Calculated properties

Task: estimate the RPBE on r²SCAN geometries result for vacancy-mediated rhenium diffusion in niobium silicide NbSi2 (P6222, No. 180) (on Nb's site, paired with a vacancy of Nb, rich limits set by the pure elements or spontaneous vacancies, ignoring other compounds) (remark: the same calculation in r2SCAN missed its lab check; diffusion in real samples may be far faster).
Answer: activation energy of diffusion with equilibrium vacancies, Nb-rich 8.25 eV and activation energy of diffusion with equilibrium vacancies, Si-rich 6.67 eV

Q: What does DFT (r2SCAN) give for a nearest-neighbor N_O–Ti_Hf pair in ordered Hf0.5Zr0.5O2 (Pc, No. 7) (polar orthorhombic phase, Hf and Zr in alternate (001) planes, charge +1, on the O site with 2 Hf at 2.04 to 2.14 Å and 1 Zr at 2.17 Å)?
A: The q_Bader(O) for one atom 1.4 Å from the defect center is -0.88 e, the q_Bader(O) for one atom 2.1 Å from the defect center is -1.29 e, the q_Bader(O) for one atom 2.2 Å from the defect center is -1.28 e, the q_Bader(O) for one atom 2.5 Å from the defect center is -1.30 e, the q_Bader(Zr) for one atom 2.8 Å from the defect center is 2.64 e and the q_Bader(O) for one atom 2.8 Å from the defect center is -1.31 e.